DFT results

When Co solute in TiSi2 (space group No. 63) (rich limits set by the pure elements or spontaneous vacancies, ignoring other compounds) is calculated with r2SCAN (remark: this method missed its lab check; this route is in doubt), the equilibrium activation energy for diffusion by the Ti vacancy mechanism, relative to its most stable site (Ti-rich limit) is 9.55 eV and the Q (V_Ti mechanism, equilibrium, Si-rich, from the most stable site) is 6.34 eV.